Calculated properties

A-lanthanum sesquioxide, interstitial O neighboring Zr at the La position, charge +2, spin 1/2, about C1 symmetry, nucleus: O with 1 O at 1.33 Å, 1 Zr at 2.33 Å and 3 La at 2.57 to 2.97 Å, part of the defect and with the most spin
functional: hybrid DFT (HSE06)
Fermi contact hyperfine coupling a_iso of ¹⁷O: -47.2 MHz
axial component of the ¹⁷O hyperfine tensor, (A∥ − A_iso)/2: -87.4 MHz
spin density integrated over the atom's Voronoi cell: 0.474 electrons
local s-channel spin population (PAW-sphere projection): 0.009 electrons
p-orbital spin population in the atom's PAW sphere: 0.418 electrons

alpha-Al2O3 [R-3c], Rh on Al's site, charge -2, spin 1, about C3 symmetry, nucleus: O with 4 Al at 1.84 to 2.00 Å, 4.83 Å from the atom with the most spin, mean of 3 alike
functional: r2SCAN on HSE06 geometries
remark: in a test radical the isotropic part was over 25% off the all-electron value
Fermi contact hyperfine coupling a_iso of ¹⁷O: -1.66 MHz
axial component of the ¹⁷O hyperfine tensor, (A∥ − A_iso)/2: -0.33 MHz

HfZrO4 [Pc], W on Hf's site next to interstitial H, polar orthorhombic phase, Hf and Zr in alternate (001) planes, charge 0, spin 1/2, about C1 symmetry, nucleus: O with 1 W at 2.05 Å, 1 H at 2.06 Å, 1 Hf at 2.09 Å and 1 Zr at 2.21 Å, 2.05 Å from the atom with the most spin
functional: PBEsol on HSE06 geometries
Fermi contact hyperfine coupling a_iso of ¹⁷O: 3.59 MHz
axial component of the ¹⁷O hyperfine tensor, (A∥ − A_iso)/2: -6.16 MHz
oxygen-17 quadrupole coupling constant (QCC): -2.99 MHz
spin density integrated over the atom's Voronoi cell: 0.049 electrons

baddeleyite-type hafnium(IV) oxide, Be at the Hf position, charge -1, spin 1/2, about C1 symmetry, nucleus: O with 3 Hf at 2.09 to 2.18 Å and 1 O at 2.19 Å, 2.19 Å from the atom with the most spin
functional: hybrid DFT (HSE06)
remark: this charge is never the stable one
Fermi contact hyperfine coupling a_iso of ¹⁷O: -56.3 MHz
axial component of the ¹⁷O hyperfine tensor, (A∥ − A_iso)/2: -50.0 MHz
oxygen-17 quadrupole coupling constant (QCC): -5.52 MHz
η_EFG: 0.44
spin density integrated over the atom's Voronoi cell: 0.307 electrons
local s-channel spin population (PAW-sphere projection): 0.009 electrons

monoclinic ZrO2 [P21/c], Sc on Zr's site next to interstitial H, charge +1, spin 1/2, about C1 symmetry, nucleus: O with 1 H at 1.85 Å, 2 Zr at 2.07 to 2.20 Å and 1 Sc at 2.11 Å, 2.68 Å from the atom with the most spin
functional: DD-PBE0 on HSE06 geometries
remark: a lower, rearranged state exists
Fermi contact hyperfine coupling a_iso of ¹⁷O: -14.7 MHz
axial component of the ¹⁷O hyperfine tensor, (A∥ − A_iso)/2: -14.0 MHz
oxygen-17 quadrupole coupling constant (QCC): -1.33 MHz
spin density integrated over the atom's Voronoi cell: 0.084 electrons

beta-gallium sesquioxide, Ca at the Ga position neighboring Al at the Ga position, charge +1, spin 1, on the Ga site with 6 O at a mean 2.00 Å and the Ga site with 6 O at a mean 2.00 Å, about C1 symmetry, nucleus: O with 1 Ga at 1.92 Å, 1 Al at 1.96 Å and 1 Ca at 2.31 Å, 3.71 Å from the atom with the most spin
functional: hybrid DFT (HSE06)
Fermi contact hyperfine coupling a_iso of ¹⁷O: -25.6 MHz
axial component of the ¹⁷O hyperfine tensor, (A∥ − A_iso)/2: -62.1 MHz
oxygen-17 quadrupole coupling constant (QCC): -13.8 MHz
η_EFG: 0.57
spin density integrated over the atom's Voronoi cell: 0.831 electrons
local s-channel spin population (PAW-sphere projection): 0.013 electrons

wurtzite zinc monoxide [P6_3mc], Ni at the Zn position, charge 0, spin 1, about Cs symmetry, nucleus: O with 4 Zn at 1.97 to 1.98 Å, 4.97 Å from the atom with the most spin, mean of 2 alike
functional: hybrid DFT (HSE06)
Fermi contact hyperfine coupling a_iso of ¹⁷O: -0.58 MHz
axial component of the ¹⁷O hyperfine tensor, (A∥ − A_iso)/2: -0.21 MHz
oxygen-17 quadrupole coupling constant (QCC): -0.12 MHz
spin density integrated over the atom's Voronoi cell: 0.002 electrons
p-orbital spin population in the atom's PAW sphere: 0.001 electrons

α-quartz silicon(IV) oxide, interstitial O neighboring Zr at the Si position, charge +1, spin 1/2, about C1 symmetry, nucleus: O with 1 O at 1.31 Å and 1 Si at 1.71 Å, 1.31 Å from the atom with the most spin
functional: r2SCAN on HSE06 geometries
remark: in a test radical the isotropic part was over 25% off the all-electron value
Fermi contact hyperfine coupling a_iso of ¹⁷O: -49.6 MHz
axial component of the ¹⁷O hyperfine tensor, (A∥ − A_iso)/2: -60.3 MHz

zircon-type hafnium(IV) silicate, interstitial H atom neighboring P at the Si position, charge -1, spin 1/2, about C1 symmetry, nucleus: O with 1 P at 1.70 Å and 2 Hf at 2.10 to 2.11 Å, 1.7 Å from the atom with the most spin
functional: DD-PBE0 on HSE06 geometries
remark: this charge is never the stable one
Fermi contact hyperfine coupling a_iso of ¹⁷O: -31.9 MHz
axial component of the ¹⁷O hyperfine tensor, (A∥ − A_iso)/2: -10.8 MHz
oxygen-17 quadrupole coupling constant (QCC): -3.72 MHz
spin density integrated over the atom's Voronoi cell: 0.072 electrons

cubic diindium trioxide, Zn at the In position neighboring Mg at the In position, charge -1, spin 1/2, on the In site with 6 O at a mean 2.18 Å and the In site with 6 O at a mean 2.19 Å, about C1 symmetry, nucleus: O with 2 In at 2.17 to 2.26 Å and 1 Mg at 2.18 Å, with the most spin
functional: hybrid DFT (HSE06)
remark: this charge is never the stable one
Fermi contact hyperfine coupling a_iso of ¹⁷O: -47.3 MHz
axial component of the ¹⁷O hyperfine tensor, (A∥ − A_iso)/2: -127 MHz
oxygen-17 quadrupole coupling constant (QCC): -14.1 MHz
η_EFG: 0.16
spin density integrated over the atom's Voronoi cell: 0.861 electrons
local s-channel spin population (PAW-sphere projection): 0.012 electrons

cubic yttrium sesquioxide, Co at the Y position, charge -2, spin 1, on the Y site with 6 O at a mean 2.28 Å, about C1 symmetry, nucleus: O with 3 Y at 2.16 to 2.23 Å, 2.86 Å from the atom with the most spin
functional: DD-PBE0 on HSE06 geometries
Fermi contact hyperfine coupling a_iso of ¹⁷O: -3.60 MHz
axial component of the ¹⁷O hyperfine tensor, (A∥ − A_iso)/2: -1.56 MHz
oxygen-17 quadrupole coupling constant (QCC): -0.78 MHz
spin density integrated over the atom's Voronoi cell: 0.013 electrons

rutile germanium(IV) oxide, W at the Ge position, charge +1, spin 1/2, about D2h symmetry, nucleus: O with 3 Ge at 1.87 to 1.92 Å, 3.46 Å from the atom with the most spin, mean of 4 alike
functional: r2SCAN on HSE06 geometries
remark: in a test radical the isotropic part was over 25% off the all-electron value
Fermi contact hyperfine coupling a_iso of ¹⁷O: -7.20 MHz
axial component of the ¹⁷O hyperfine tensor, (A∥ − A_iso)/2: -1.10 MHz